DFT results

[r²SCAN] Zr2Mo4Ga3C3 (C2/c): mean Bader charge (Zr) = 1.65 e, mean Bader charge (Mo) = 0.79 e, mean Bader charge (Ga) = -0.53 e, mean Bader charge (C) = -1.63 e
[r²SCAN+rVV10] BaGdAgTe2Se (Cmcm): mean Bader charge (Ag) = 0.08 e, mean Bader charge (Ba) = 1.43 e, mean Bader charge (Gd) = 1.79 e, mean Bader charge (Te) = -1.09 e, mean Bader charge (Se) = -1.12 e
[r²SCAN+U+rVV10] TlFeScCl6 (C2): mean Bader charge (Tl) = 0.80 e, mean Bader charge (Fe) = 1.38 e, mean Bader charge (Sc) = 2.02 e, mean Bader charge (Cl) = -0.70 e
[r²SCAN] CaGa2TeO6 (C2/c): mean Bader charge (Ca) = 1.61 e, mean Bader charge (Ga) = 1.95 e, mean Bader charge (Te) = 2.43 e, mean Bader charge (O) = -1.32 e
[r²SCAN+rVV10] YSeBr (#59): mean Bader charge (Y) = 2.02 e, mean Bader charge (Se) = -1.30 e, mean Bader charge (Br) = -0.71 e
[r²SCAN] Ca5CuZn4 (P4/mmm): mean Bader charge (Ca) = 1.29 e, mean Bader charge (Cu) = -1.34 e, mean Bader charge (Zn) = -1.27 e
[r²SCAN] Ga9Rh2Ca3 (#71): mean Bader charge (Ca) = 1.35 e, mean Bader charge (Rh) = -0.89 e, mean Bader charge (Ga) = -0.25 e
[r²SCAN+rVV10] GdSiTe3 (#148): mean Bader charge (Gd) = 1.74 e, mean Bader charge (Si) = 0.73 e, mean Bader charge (Te) = -0.82 e
[r²SCAN] CoMnP2 (#11): mean Bader charge (Mn) = 0.67 e, mean Bader charge (Co) = 0.23 e, mean Bader charge (P) = -0.45 e
[r²SCAN] ZrTaCo2Ir2Zn2 (P-4m2): mean Bader charge (Zr) = 1.65 e, mean Bader charge (Ta) = 1.46 e, mean Bader charge (Co) = -0.22 e, mean Bader charge (Ir) = -1.61 e, mean Bader charge (Zn) = 0.28 e
[r²SCAN] Ga3Pd12Ta (#123): mean Bader charge (Ta) = 1.67 e, mean Bader charge (Pd) = -0.31 e, mean Bader charge (Ga) = 0.67 e
[r²SCAN] Ag2F5 (#15): mean Bader charge (Ag) = 1.43 e, mean Bader charge (F) = -0.57 e
[r²SCAN] La2RhZn6 (P-3m1): mean Bader charge (La) = 1.38 e, mean Bader charge (Rh) = -1.07 e, mean Bader charge (Zn) = -0.28 e
[r²SCAN] ordered LaIn0.8Al0.2 (#123): mean Bader charge (La) = 1.17 e, mean Bader charge (In) = -1.17 e, mean Bader charge (Al) = -1.17 e
[r²SCAN+rVV10] Cs3Pb2I7 (I4/mmm): mean Bader charge (Cs) = 0.86 e, mean Bader charge (Pb) = 0.99 e, mean Bader charge (I) = -0.65 e
[r²SCAN] Ba2AgAu4Zn3 (P-4m2): mean Bader charge (Ba) = 1.35 e, mean Bader charge (Ag) = -0.14 e, mean Bader charge (Au) = -0.87 e, mean Bader charge (Zn) = 0.30 e
[r²SCAN] Nb2Pd3Pt4 (C2/m): mean Bader charge (Nb) = 1.64 e, mean Bader charge (Pd) = -0.26 e, mean Bader charge (Pt) = -0.62 e
[r²SCAN+rVV10] KCd4As3 (R-3m): mean Bader charge (K) = 0.78 e, mean Bader charge (Cd) = 0.51 e, mean Bader charge (As) = -0.94 e
[r²SCAN] ReFr2F7 (#15): mean Bader charge (Fr) = 0.96 e, mean Bader charge (Re) = 2.90 e, mean Bader charge (F) = -0.69 e
[r²SCAN] Sc6Ca2SrO12 (#147): mean Bader charge (Sr) = 1.60 e, mean Bader charge (Ca) = 1.55 e, mean Bader charge (Sc) = 2.08 e, mean Bader charge (O) = -1.43 e
[r²SCAN] Sr2Ir3AgGe4 (P-4m2): mean Bader charge (Sr) = 1.41 e, mean Bader charge (Ir) = -1.12 e, mean Bader charge (Ag) = -0.19 e, mean Bader charge (Ge) = 0.19 e
[r²SCAN] Mg2CoH4 (Cmcm): mean Bader charge (Mg) = 1.65 e, mean Bader charge (Co) = -0.60 e, mean Bader charge (H) = -0.67 e
[r²SCAN+rVV10] PtSr2Ba2 (#12): mean Bader charge (Ba) = 0.71 e, mean Bader charge (Sr) = 0.40 e, mean Bader charge (Pt) = -2.22 e
[r²SCAN] AuCa3Si3 (#12): mean Bader charge (Ca) = 1.38 e, mean Bader charge (Au) = -1.28 e, mean Bader charge (Si) = -0.95 e